First-principles data

According to LDA, RbAg3O2 [P-3m1] has a mean electron effective mass of 1.68 m_e.
According to r²SCAN+D3(BJ), W4S3Se5 [P3m1] (+1.5% uniaxial strain along [0001]) has a mean electron effective mass of 0.41 m_e.
At the LDA level, BaPbZr2O6 [Pmm2] shows a mean electron effective mass of 0.68 m_e.
According to PBE, K2NaAlF6 [Fm-3m] (+0.75% biaxial strain in the (111) plane) has a mean electron effective mass of 0.54 m_e.
According to PBE, ordered Sc0.5In0.25Al0.25N [Cmmm] (remark: doubtful) has a mean electron effective mass of 0.28 m_e.
According to LDA, GeF2 [P212121] (ε_[001] = +4.5%, uniaxial) has a mean electron effective mass of 1.15 m_e.
At the PBEsol level, Sc2Ge2O5 [P-3m1] shows a mean electron effective mass of 0.61 m_e.
At the PBE level, Lu3GaO6 [R3] (on the lattice of In3GaO6) shows a mean electron effective mass of 0.38 m_e.